Simulation summary

Within r²SCAN+rVV10//rev-vdW-DF2, Al(CH$_3$)ClI* → Al(CH$_3$)Cl* + I* on Al/Sc-terminated Al$_3$Sc(111) (remark: the same calculation in rev-vdW-DF2 missed its lab check) is found to have an activation barrier from the adsorbed reactant of 0.09 eV and an energy of the transition state relative to the gas-phase reactant of -2.06 eV.
Within ωB97M-V//PBE0-D3(BJ), the gas-phase reaction ZrEt(NMe2)3 → Zr(NMe2)3 + Et (remark: not checked against measurements) is found to have a bond dissociation enthalpy at 298 K of 288.3 kJ/mol, a Gibbs energy of reaction at 298 K and 1 bar of 235 kJ/mol, a Gibbs energy of reaction at 500 K and 1 bar of 198 kJ/mol and a Gibbs energy of reaction at 700 K and 1 bar of 161 kJ/mol.
the gas-phase dissociative electron attachment e⁻ + SnH2Me → SnH2 + CH3⁻ was studied in B2GP-PLYP-D3(BJ)//ωB97X-D3(BJ) (remark: not checked against measurements), where its thermochemical threshold energy at 0 K equals 1.72 eV.
Within HSE, interstitial-type O defect near the boundary of non-crystalline Al$_2$O$_3$ on non-crystalline InGaZnO$_4$ (host a-InGaZnO$_4$, depth from interface 1: 1.5 Å, bonded neighbors: 1 O at q = +2, 1 Al and 1 Ga at q = -2) (remark: one site in one model; one charge is only metastable; the glass itself may hold the carrier; includes a wider rearrangement of the stack; the defect moves or rebonds away from this site; not converged with the cell's size; its depth differs with its charge; this method missed its lab check; includes rebonding) is found to have a mass-weighted displacement ΔQ between the charge states (-1/-2) of 24.7 amu^½ Å.
Within HSE06 on r²SCAN+rVV10 geometries, tetragonal (P42/nmc) HfO$_2$ doped with 18.8 at.% Sn (cation basis) (σ = 0, single SQS configuration, Hf$_{26}$Sn$_6$O$_{64}$) (remark: the same calculation in r2SCAN+rVV10 missed its lab check; the tetragonal cell is distorted, and is tetragonal only on average) is found to have an energy relative to the polar Pca21 phase of 43.3 meV per formula unit.
the gas-phase dissociation ZrCpMe2⁺ → ZrCpMe + CH3⁺ was studied in ωB97M-V//ωB97X-D3(BJ) (remark: not checked against measurements), where its dissociation energy at 0 K equals 6.86 eV.
ZrSn2 (space group Fddd) (r2SCAN structure, axes a < b < c) was studied in r²SCAN with spin–orbit coupling + Boltzmann transport with a constant mean free path (remark: the same calculation in r2SCAN missed its lab check; the mean Hall coefficient's sign depends on the scattering that is assumed), where its ordinary weak-field Hall coefficient at 295 K (negative if electron-like) (field along a) equals 2.77 ×10⁻¹⁰ m³/C, its ordinary weak-field Hall coefficient at 295 K (negative if electron-like) (field along b) equals 2.10 ×10⁻¹⁰ m³/C, its ordinary weak-field Hall coefficient at 295 K (negative if electron-like) (field along c) equals 0.791 ×10⁻¹⁰ m³/C and its ordinary weak-field Hall coefficient at 295 K (negative if electron-like) (averaged over directions) equals 1.89 ×10⁻¹⁰ m³/C.
S at the Si position (SSi) in 4H-silicon carbide (Si(k) site, total magnetization 1 μ_B (q = -1) and 0 μ_B (q = -2)) was studied in HISS (remark: such values missed their lab check), where its relaxation energy (charge -1, from the geometry of charge -2) equals 0.50 eV, its Huang Rhys factor (charge -1, from the geometry of charge -2) equals 8.1, its effective phonon energy (charge -1, along the -1/-2 configuration coordinate) equals 57 meV, its relaxation energy (charge -2, from the geometry of charge -1) equals 0.47 eV, its Huang Rhys factor (charge -2, from the geometry of charge -1) equals 7.4 and its effective phonon energy (charge -2, along the -1/-2 configuration coordinate) equals 58 meV.
Within r²SCAN+rVV10, SiH3(NEt2) adsorbed on bare Ge(100), with buckled dimers (p(2×2)) (0.78 intact molecules per nm²) is found to have a deformation energy of the surface of 0.26 eV, a deformation energy of the adsorbate of 0.35 eV, an interaction energy of the deformed adsorbate and surface of -2.02 eV and a nonlocal dispersion term of the adsorption energy of -0.49 eV.
Within rev-vdW-DF2, Ta(CH$_3$OH)(CH$_3$O)(NH$_2$)* on the N-terminated ε-TaN(10-11) surface (remark: this method missed its lab check) is found to have a formation energy (against Ta(s), CH4(g), H2O(g), NH3(g) and H2(g)) of -1.82 eV.
A surface Ru atom (bonded to H and 9 Ru; level with the adsorbate-free surface's top heavy atom; one of 2 alike) beside reacted SiHCl3 (split into Cl2Si (on Ru), H (on Ru) and Cl (on Ru)) on clean (0001) surface of ruthenium (θ = 0.99 nm⁻²) was studied in r²SCAN+rVV10 (remark: other products may be lower), where its bond length Ru-H equals 1.94 Å, its shortest bond length Ru-Ru equals 2.57 Å and its longest bond length Ru-Ru equals 2.74 Å.
The reaction O-H* + HfCpCl3 → O-HfCl3* + CpH (HfCpCl3 = trichloro(cyclopentadienyl)hafnium) on OH-terminated amorphous TiO$_2$ (4.1 OH nm⁻²) (cell footprint 1.46 nm², gas pressure set to 10 Pa) was studied in transition-state theory on ωB97M-V//r²SCAN+rVV10 (remark: r2SCAN+rVV10 missed its lab check on sticking probabilities; one patch of a glass that a learned potential made; with estimated vibrations), where its log10 of the rate constant of the reaction from the adsorbed state in s⁻¹ (250 °C) equals -1.3.